diffusion of the interstitial B along the Σ11 (113)[1-10] symmetric tilt grain boundary in fluorite NiSi2 / PBEsol (remark: not checked against measurements; some host atoms leave their sites in the lowest form) / segregation energy of the defect from the NiSi2 lattice interior (negative = trapped at the boundary): -3.16 eV
diffusion of the interstitial O along the coincidence interface of Si-terminated NiSi2(111) with Si-terminated 3C-SiC(111), matched at 9:13 surface cells, rotated by 13.9°, SiC strained by 2.9% and 2.9% / r2SCAN (remark: this method missed its lab check; an idealized interface) / segregation energy of the defect from the NiSi2 lattice interior (negative = trapped at the boundary): -2.30 eV